First-principles data

With harmonic transition-state theory on rev-vdW-DF2, we obtain for the reaction Ta(NH2)Cp(CO)2* → TaCp(CO)2* + NH2* on N-terminated ε-TaN(10-11) (remark: this method missed its lab check on barriers; further bonds break past the saddle) a log10 of the forward rate constant in s⁻¹ at 200 °C of 8.2, a log10 of the forward rate constant in s⁻¹ at 300 °C of 9.0 and a log10 of the forward rate constant in s⁻¹ at 400 °C of 9.6.
Calculations on the dissociation of adsorbed RuCl2(CO)3 into adsorbed RuCl(CO)3 and Cl on Al-precovered Ru(0001) (13.8 Al atoms per nm²) (1.02 nm² cell) with harmonic transition-state theory on optB88-vdW//rev-vdW-DF2 (remark: the same calculation in rev-vdW-DF2 missed its lab check on clean surfaces' barriers; an adsorbed state may be short-lived; it may split as it lands; may be too fast, as any rise to the separated fragments isn't counted) yield a log10 of the forward rate constant in s⁻¹ at 200 °C of 11.5, a log10 of the forward rate constant in s⁻¹ at 300 °C of 11.7 and a log10 of the forward rate constant in s⁻¹ at 400 °C of 11.9.